Calculated properties

HSE predicts that CaMgPH (R3̄m) (+2% (0001) biaxial strain, out-of-plane dimension fixed) has a calculated electronic band gap of 2.1 eV. rev-vdW-DF2 predicts that ordered InP₀.₂As₀.₆Sb₀.₂ (Imm2) has a calculated electronic band gap of 0.0 eV. HSE06+D3(BJ) gives C10H4F3NO2S (P21/c) (at 4 GPa) a calculated electronic band gap of 3.7 eV. HSE06+D3 predicts that Ge₂S₃H₂ (R3̄) (P = 6 GPa) has a calculated electronic band gap of 2.9 eV. LDA predicts that ordered CdS₀.₅Te₀.₅ (I4̄2d) (remark: doubtful: the result may owe much to the strain of another method's geometry) has a calculated electronic band gap of 0.4 eV. HSE predicts that Nb₂Mo₅ (C2/m) (biaxial ε∥ = +3%, (001) plane) has a calculated electronic band gap of 0.0 eV. r2SCAN0 predicts that CuAgC₄N₆ (Amm2) (biaxial ε∥ = +2%, (001) plane) has a calculated electronic band gap of 4.6 eV. HSE predicts that Mn₂CoGe (F4̄3m) (P = 4 GPa) has a calculated electronic band gap of 0.0 eV. HSE06+D3 gives sulfuryl chloride (SO₂Cl₂) (Fdd2) (P = 1 GPa) a calculated electronic band gap of 5.9 eV. LAK gives CuInSi₂O₆ (R3) (biaxial ε∥ = +1%, (0001) plane) a calculated electronic band gap of 0.8 eV. DD-PBE0 gives C₈H₈Br₄ (P2₁/c) (P = 1 GPa) a calculated electronic band gap of 5.5 eV. HISS gives La2AsSe (Pmmn) a calculated electronic band gap of 0.0 eV.